Simulation summary

When the gas-phase dissociative ionization e⁻ + NiOCl → NiCl + O⁺ + 2 e⁻ is calculated with B2GP-PLYP-D3(BJ)//ωB97X-D3(BJ) (remark: not checked against measurements; spin-contaminated; an electronic state is unsure), the thermodynamic threshold (T = 0 K) is 17.26 eV.

We ran optB88-vdW//rev-vdW-DF2 on Al(CH3)3 adsorbed on Ru(0001) precovered with 13.8 Al per nm² (1.02 nm² cell) (remark: the same calculation in rev-vdW-DF2 missed its lab check on clean surfaces; an adsorbed state may be short-lived; it binds differently on the clean surface) and found that its change in adsorption energy relative to the clean surface (positive = weaker binding) is 1.09 eV.

When one Ne atom in densified form of amorphous SiO2 is calculated with r²SCAN on r²SCAN+rVV10 geometries (remark: not checked against measurements; the glass is a bond-switching model), the activation energy for permeation, from the gas phase to the top of the easiest path through the glass (median of 5 cells) is 0.95 eV and the migration barrier from the lowest-energy site to the highest saddle point on the most favorable path through the glass, median across 5 simulation cells is 1.00 eV.

When HfCl4 adsorbed on a full inhibitor layer of acetic acid (bound by AcOH + OH* → C2H3O2* + H2O; 3.9 per nm²), less one molecule per cell, on amorphous Ta2O5 with 4.7 OH per nm² (1.27 nm² cell) is calculated with optB88-vdW//r²SCAN+rVV10 (remark: not checked against measurements; one patch of a glass that a learned potential made; the slab has a lower form), the ΔE_ads for the molecularly adsorbed state (negative = stable) is -1.99 eV.

When the band of the antisymmetric N-H stretch of weakly hydrogen-bonded NH2 bonded to Al (4 modes per cell) at the reacting site after the step N-H* + MoO2Cl2 → N-MoO2Cl* + HCl on AlN(10-10), with one NH2 on each top Al and one H on each top N (0.9 nm² cell) is calculated with r²SCAN+rVV10 (remark: the product may have lower forms), the intensity-weighted centroid of the harmonic frequencies is 3529 1/cm and the vibrational wavenumber in the harmonic approximation with hydrogen exchanged for deuterium is 2595 1/cm.

When a Zn atom (bonded to 4 O at 1.89 to 2.13 Å) in amorphous In-Ga-Zn oxide (In:Ga:Zn = 2:1:2) (defect-free, quenched sample 1) is calculated with r²SCAN with semicore states (remark: such values missed their lab check; a learned potential made the glass), the ⁶⁷Zn quadrupolar coupling constant C_Q is 28.2 MHz.

When the gas-phase dissociation Hacac⁻ → CH3CCHC(O)CH3⁻ + OH (parent molecule: acetylacetone (enol)) is calculated with ωB97M-V//ωB97X-D3(BJ) (remark: not checked against measurements; more diffuse functions might bind the anion more; the ion is at best metastable; a dipole-bound anion wouldn't show in this basis), the D(0 K) is 3.49 eV.

When CH3C(CH)NH2* → CH3C(CH)NH* + H* on Al/Ni-terminated NiAl(110) is calculated with harmonic transition-state theory on rev-vdW-DF2 (remark: this method missed its lab check on barriers), the log10(k1/s⁻¹), forward step, T = 200 °C is 9.3, the log10(k1/s⁻¹), forward step, T = 300 °C is 10.1, the log10(k1/s⁻¹), forward step, T = 400 °C is 10.6 and the log10(k_rev/s⁻¹) at 300 °C, per site at unit coverages is 5.0.

We ran ωB97M(2) with measured sublimation enthalpies and rev-vdW-DF2's formation energy of the solid on the reaction Ni(iPr-amd)2(g) + 2 SiH3CH3(g) → NiSi2(s) + 2 CH3CH(CH3)NC(CH3)NC(CH3)CH3(g) + 3 H2(g) + 2 CH4(g) (iPr-amd: N,N'-diisopropylacetamidinate) (remark: the same calculation in ωB97M-V missed its lab check) and found that its enthalpy of reaction at 298 K is -0.91 eV.

When an O atom (bonded to 3 In and 1 Ga; 2.70 Å from the defect) at an O vacancy (charge +2; the missing O was bonded to 3 In; nearest metals In at 2.2 Å, In at 2.3 Å, In at 2.6 Å, Ga at 3.3 Å and Zn at 3.7 Å) in InGaZnO4 in a low-density amorphous state at 4.75 g/cm³ is calculated with r2SCAN (remark: such values missed their lab check; a learned potential made the glass; includes a lasting rearrangement of the glass), the ¹⁷O quadrupole coupling C_Q (eQV_zz/h) is -1.88 MHz and the EFG asymmetry parameter η is 0.49.

We ran r²SCAN + SOC + Boltzmann transport with a constant relaxation time on HgK in P-1, triclinic (r2SCAN structure, axes a < b < c) (remark: the same calculation in r2SCAN missed its lab check on Hall coefficients for a constant mean free path; a component's sign depends on the scattering that is assumed; so anisotropic that a polycrystal's value can lie far from the mean) and found that its directionally averaged low-field Hall coefficient R0 at T = 295 K is -14.0 ×10⁻¹⁰ m³/C.

When a single He atom interacting with a perfect free-standing monolayer of 1H-WSe2 is calculated with transition-state theory on RPBE-D3(0) on r²SCAN+rVV10 geometries (remark: not checked against measurements; the top may be in a higher spin state; rough, by a factor of ten or more; no tunnelling), the log10 k (through-sheet barrier-crossing rate k in s⁻¹ per opening, from gas at 1 bar, 25 °C) is -80.5 and the log10 k (through-sheet barrier-crossing rate k in s⁻¹ per opening, from gas at 1 bar, 400 °C) is -32.0.

We ran r2SCAN on the F_{C} defect in diamond (C) (net spin 1 μB at charge +2 and 0 μB at charge +1) (remark: may be a broken-symmetry spin state; one charge would lose its carrier to a band; such barriers missed their lab check, and real ones can be far lower) and found that its Marcus barrier height for hole trapping at the defect with charge +1 is 0.26 eV.

We ran ωB97X-D3(BJ) on gaseous Si(OMe)2(OEt)⁻ (singlet, anion of: ethoxodimethoxosilicon) and found that its min. Si-O distance (centre to ligand) is 1.723 Å, its largest Si–O separation between centre and ligand is 1.756 Å, its narrowest O–Si–O angle is 94 ° and its largest O–Si–O bond angle is 101 °.

We ran r²SCAN + transition-state theory with a kT/h prefactor on V_O near the orthorhombic Hf0.5Zr0.5O2(100)/amorphous SiO2 interface (0.7 Å into the orthorhombic Hf0.5Zr0.5O2 from interface 1, total charge +2, reaction: H in the O vacancy + H on a nearby anion → the vacancy + H2) (remark: one path at one site in one model; not checked against measurements) and found that its log10 kf (kf in s⁻¹, ZPE-corrected) at 125 °C is 1.2, its log10 kf (kf in s⁻¹, ZPE-corrected) at 400 °C is 6.2, its log10(k_reverse [s⁻¹]) at 125 °C, incl. ZPE is 10.5 and its log10(k_reverse [s⁻¹]) at 400 °C, incl. ZPE is 11.7.

We ran r²SCAN+rVV10 on the N2O/β-Si3N4(0001) adsorption system, bare surface (coverage 0.67 per nm², intact) (remark: not checked against measurements; the surface is metastable, as it has a lower form) and found that its E_ads (negative for stable adsorption) is -2.60 eV.